Calculated properties

reaction SiH3CH3* → CH3* + SiH3* on Ni-terminated δ-Ni2Si(100) (axes b < a < c) precovered with 5.7 Cl per nm², slab cell with a surface area of 1.05 nm² | rev-vdW-DF2 (remark: the layer rearranges into a higher form than its reference, and a lower one may exist; the barrier may be too low, as DFT didn't follow the whole path) | C–Si distance in the transition state, breaking bond 2.14 Å | magnitude of the TS imaginary frequency with the slab atoms held fixed 65 1/cm | Q$_{ads}$^TS (Bader, net) 0.15 e | ΔZPE‡ (forward) 0.00 eV
cyclo[C(CH$_{3}$)(SiCl)CHCHCHCH]* → MeCp* + SiCl* on Si-terminated PtSi(011) (b < a < c) | rev-vdW-DF2 | C–Si distance in the transition state, breaking bond 2.87 Å | magnitude of the TS imaginary frequency with the slab atoms held fixed 115 1/cm | Q$_{ads}$^TS (Bader, net) -0.63 e | ΔZPE‡ (forward) -0.05 eV